Formula	Space group	Case	Functional	Average electron effective mass [mₑ]
Cd4Zn2SSe5	P3m1	-1.5% biaxial strain in the (0001) plane, other dimensions held	DFT (PBEsol)	0.07